First-principles data

Formula; Space group; Case; Functional; Remark; Substitutional energy [eV]
Sr2TiNbO6; I4/m; Ba substituting for Sr, 1 in 6; SCAN; doubtful: it includes the strain energy of another functional's geometry; 0.07
Ga3AlP4; P-4m2; C substituting for P (next to 4 Ga), 1 in 16; BLYP; doubtful: it includes the strain energy of another functional's geometry; 2.81
Mg2SnGeO6; R3; In substituting for Ge, 1 in 4; MACE-MPA-0 (machine-learned potential); -; 1.73
ordered Na0.5Li0.5NbO3; R3; F replacing O (FO) (4-fold site), 1 out of 24; r2SCAN+D3(BJ); -; 0.09
chalcopyrite CuInS2; I-42d; Co substituting for Cu, 1 in 8; DFT (PBEsol); -; 0.90
marcasite-type ruthenium diantimonide; -; Co replacing Ru (CoRu), 1 out of 8; rSCAN; doubtful: it includes the strain energy of another functional's geometry; 0.60
ordered Ta0.5Nb0.5Al3; C2/m; Zn replacing Al (ZnAl) (next to 8 Al, 2 Nb and 2 Ta), 1 out of 18; DFT (PBEsol); -; 0.30
Re2B; I4/mcm; Cr substituting for Re, 1 in 16; DFT (PBEsol); doubtful: it includes the strain energy of another functional's geometry; -0.63
ordered Hf0.5Zr0.5N; P4/mmm; Ti replacing Hf (TiHf), 1 out of 8; PET-OMAD-S (machine-learned potential); -; 0.26
Hf5S6Se4; P3m1; Bi substituting for Hf (site 4 of 5), 1 in 15; PBE+D3(BJ); -; 4.65
khatyrkite (Al2Cu); -; Li replacing Cu (LiCu), 1 out of 8; DFT (PBEsol); -; 0.68
P; -; As substituting for P in a sheet, under +0.8% of biaxial strain in its plane, 1 in 32; vdW-DF-C09; doubtful: it includes the strain energy of another functional's geometry; 0.29